Mo + Ir system (two neutral atoms in free space), lowest electronic state found, head-on collision, by centre-of-mass energy | scalar-relativistic LDA (remark: not checked against measurements; lacks spin-orbit coupling, which matters here) | distance of closest approach at 1 eV 1.637 Å | distance of closest approach at 3 eV 1.601 Å | distance of closest approach at 10 eV 1.510 Å | distance of closest approach at 30 eV 1.368 Å | distance of closest approach at 100 eV 1.161 Å
Cr + As system (two neutral atoms in free space), lowest electronic state found, head-on collision, by centre-of-mass energy | scalar-relativistic ωB97M-V (remark: not checked against measurements) | distance of closest approach at 1 eV 1.793 Å | distance of closest approach at 3 eV 1.690 Å | distance of closest approach at 10 eV 1.503 Å | distance of closest approach at 30 eV 1.277 Å | distance of closest approach at 100 eV 1.013 Å | distance of closest approach at 300 eV 0.776 Å
an isolated pair of neutral Ti and Te atoms, lowest electronic state found, head-on collision, by centre-of-mass energy | scalar-relativistic LDA (remark: not checked against measurements) | distance of closest approach at 1 eV 1.825 Å | distance of closest approach at 3 eV 1.764 Å | distance of closest approach at 10 eV 1.624 Å | distance of closest approach at 30 eV 1.410 Å | distance of closest approach at 100 eV 1.128 Å | distance of closest approach at 300 eV 0.858 Å
I + Hg system (two neutral atoms in free space), lowest electronic state found, head-on collision, by centre-of-mass energy | scalar-relativistic LDA (remark: not checked against measurements) | distance of closest approach at 1000 eV 0.778 Å | distance of closest approach at 3000 eV 0.572 Å
V + Ag system (two neutral atoms in free space), lowest electronic state found, head-on collision, by centre-of-mass energy | scalar-relativistic MP2 (remark: not checked against measurements) | distance of closest approach at 10 eV 1.569 Å | distance of closest approach at 30 eV 1.317 Å | distance of closest approach at 100 eV 1.047 Å | distance of closest approach at 300 eV 0.816 Å | distance of closest approach at 1000 eV 0.601 Å | distance of closest approach at 3000 eV 0.4171 Å
Te + I system (two neutral atoms in free space), lowest electronic state found, head-on collision, by centre-of-mass energy | scalar-relativistic ωB97M-V (remark: not checked against measurements) | distance of closest approach at 1 eV 2.146 Å | distance of closest approach at 3 eV 2.051 Å | distance of closest approach at 10 eV 1.861 Å | distance of closest approach at 30 eV 1.615 Å | distance of closest approach at 100 eV 1.297 Å | distance of closest approach at 300 eV 1.020 Å
Be + K system (two neutral atoms in free space), lowest electronic state found, head-on collision, by centre-of-mass energy | scalar-relativistic PBE0 (remark: not checked against measurements) | distance of closest approach at 1000 eV 0.2761 Å | distance of closest approach at 3000 eV 0.1518 Å
Be + Zn system (two neutral atoms in free space), lowest electronic state found, head-on collision, by centre-of-mass energy | scalar-relativistic ωB97M-V (remark: not checked against measurements) | distance of closest approach at 1 eV 1.976 Å | distance of closest approach at 3 eV 1.665 Å | distance of closest approach at 10 eV 1.273 Å | distance of closest approach at 30 eV 0.949 Å | distance of closest approach at 100 eV 0.682 Å | distance of closest approach at 300 eV 0.4843 Å
Cu + Y system (two neutral atoms in free space), lowest electronic state found, head-on collision, by centre-of-mass energy | scalar-relativistic CCSD(T) (remark: not checked against measurements; less sure, as one determinant describes the pair poorly) | distance of closest approach at 3 eV 1.763 Å | distance of closest approach at 10 eV 1.526 Å | distance of closest approach at 30 eV 1.288 Å | distance of closest approach at 100 eV 1.027 Å | distance of closest approach at 300 eV 0.807 Å
Nb + Tc system (two neutral atoms in free space), lowest electronic state found, head-on collision, by centre-of-mass energy | scalar-relativistic MP2 (remark: not checked against measurements) | distance of closest approach at 300 eV 0.900 Å | distance of closest approach at 1000 eV 0.670 Å | distance of closest approach at 3000 eV 0.4754 Å
an isolated pair of neutral Y and Tl atoms, lowest electronic state found, head-on collision, by centre-of-mass energy | scalar-relativistic CCSD(T) (remark: not checked against measurements; lacks spin-orbit coupling, which matters here; less sure, as one determinant describes the pair poorly) | distance of closest approach at 1 eV 2.310 Å | distance of closest approach at 3 eV 2.149 Å
Cr + Te system (two neutral atoms in free space), lowest electronic state found, head-on collision, by centre-of-mass energy | scalar-relativistic LDA (remark: not checked against measurements) | distance of closest approach at 1000 eV 0.613 Å | distance of closest approach at 3000 eV 0.4348 Å